formula  symmetry  system  functional  valence band maximum below the vacuum level [eV]
MgBeO2  P3m1  (11-20) facet, 13.5 Å film  LDA  5.52